DFT results

| formula | case | method | remark | result |
|---|---|---|---|---|
| a-SiO₂ with a surface OH coverage of 4.1 per nm² | reaction OH* + PhSH → SPh* + H2O (PhSH = benzenethiol), slab cell with a surface area of 1.45 nm² | r²SCAN+rVV10 | one patch of a glass that a learned potential made; the slab has a lower form | H–O separation at the saddle point for the bond that forms 1.03 Å; Si–S separation at the saddle point for the bond that forms 2.59 Å; S–H separation at the saddle point for the bond that breaks 1.93 Å; Si–O separation at the saddle point for the bond that breaks 1.78 Å; lower bound on the imaginary frequency of the transition state 200 cm-1; zero-point energy correction to the transition-state energy relative to the separated reactants 0.06 eV |
| a-TiO₂ with a surface OH coverage of 4.1 per nm² | reaction OH* + BuSH → SBu* + H2O (BuSH = butanethiol), slab cell with a surface area of 1.46 nm² | r²SCAN+rVV10 | one patch of a glass that a learned potential made | H–O separation at the saddle point for the bond that forms 1.16 Å; Ti–S separation at the saddle point for the bond that forms 2.51 Å; S–H separation at the saddle point for the bond that breaks 1.69 Å; Ti–O separation at the saddle point for the bond that breaks 1.98 Å; lower bound on the imaginary frequency of the transition state 214 cm-1; zero-point energy correction to the transition-state energy relative to the separated reactants 0.02 eV |
| bare RuO2(110) | reaction aniline → C6H6N* + H* (by C-H scission), 1.18 nm² cell | r²SCAN+rVV10 | r2SCAN+rVV10's magnetism here may be an artefact | H–O separation at the saddle point for the bond that forms 1.24 Å; C–H separation at the saddle point for the bond that breaks 1.40 Å; lower bound on the imaginary frequency of the transition state 1359 cm-1 |
| TiN(111) covered by a complete O layer continuing the N sublattice, with H on one third of the O atoms | reaction OH* + aniline → NHPh* + H2O, slab cell with a surface area of 0.93 nm² | r²SCAN+rVV10 | - | H–O separation at the saddle point for the bond that forms 0.99 Å; Ti–N separation at the saddle point for the bond that forms 2.15 Å; N–H separation at the saddle point for the bond that breaks 1.69 Å; smallest of the 3 scissile titanium–oxygen bond distances at the transition state 2.35 Å; longest of the 3 scissile Ti–O bond lengths in the TS geometry 3.79 Å; lower bound on the imaginary frequency of the transition state 113 cm-1 |
| amorphous Al2O3 with 7.2 OH per nm² | reaction butanal → C4H7O* + H* (as an enolate), 1.11 nm² cell | r²SCAN+rVV10 | one patch of a glass that a learned potential made; the slab has a lower form | H–O separation at the saddle point for the bond that forms 1.16 Å; O–Al separation at the saddle point for the bond that forms 1.97 Å; C–H separation at the saddle point for the bond that breaks 1.52 Å; lower bound on the imaginary frequency of the transition state 517 cm-1 |
| a-Ta₂O₅ with a surface OH coverage of 4.7 per nm² | reaction BuSH → SBu* + H* (by S-H scission; BuSH = butanethiol), slab cell with a surface area of 1.27 nm² | r²SCAN+rVV10 | one patch of a glass that a learned potential made; the slab has a lower form | H–O separation at the saddle point for the bond that forms 1.21 Å; S–Ta separation at the saddle point for the bond that forms 2.64 Å; S–H separation at the saddle point for the bond that breaks 1.65 Å; lower bound on the imaginary frequency of the transition state 909 cm-1 |
| hydroxylated m-ZrO₂(1̄11) slab carrying 4.5 bridging OH per nm² | reaction O-H* + Hf(NO3)4 → O-Hf(NO3)3* + HNO3, slab cell with a surface area of 1.33 nm² | r²SCAN+rVV10 | the saddle may be that of another motion | H–O separation at the saddle point for the bond that forms 0.99 Å; Hf–O separation at the saddle point for the bond that forms 1.90 Å; O–H separation at the saddle point for the bond that breaks 2.58 Å; lower bound on the imaginary frequency of the transition state 26 cm-1 |
| 4H-SiC(0001) slab with every top-layer silicon atom terminated by one hydrogen atom | reaction Si-H* + RuO4 → Si-(RuO4·H)*, slab cell with a surface area of 0.98 nm² | r²SCAN+rVV10 | on the hexagonally stacked one of this polytype's two terraces | H–O separation at the saddle point for the bond that forms 1.47 Å; O–Si separation at the saddle point for the bond that forms 2.76 Å; Si–H separation at the saddle point for the bond that breaks 1.62 Å; lower bound on the imaginary frequency of the transition state 537 cm-1 |
| a-HfO₂ with a surface OH coverage of 6.7 per nm² | reaction FC6H4NH2 → FC6H4NH2* (which only swaps a proton with the surface), slab cell with a surface area of 1.19 nm² | r²SCAN+rVV10 | one patch of a glass that a learned potential made; the saddle may be that of another motion | H–O separation at the saddle point for the bond that forms 0.97 Å; N–Hf separation at the saddle point for the bond that forms 2.24 Å; N–H separation at the saddle point for the bond that breaks 2.55 Å; lower bound on the imaginary frequency of the transition state 407 cm-1; zero-point energy correction to the transition-state energy relative to the separated reactants 0.01 eV |
| β-Si3N4(0001) with 6.0 OH and 6.0 NH per nm², carrying the product of O-H* + MoO2(acac)2 → O-MoO2(acac)* + Hacac | reaction MoO2(acac)* + H2 → MoHO2* + Hacac, slab cell with a surface area of 1.50 nm² | r²SCAN+rVV10 | the slab has a lower form | H–O separation at the saddle point for the bond that forms 1.35 Å; Mo–H separation at the saddle point for the bond that forms 1.93 Å; H-H distance at the transition state, for a bond that the reaction breaks 0.91 Å; shorter of the two scissile molybdenum–oxygen bond distances at the transition state 2.00 Å; molybdenum–oxygen distance in the transition state for the longer of the two such bonds broken in the reaction 3.04 Å; lower bound on the imaginary frequency of the transition state 701 cm-1 |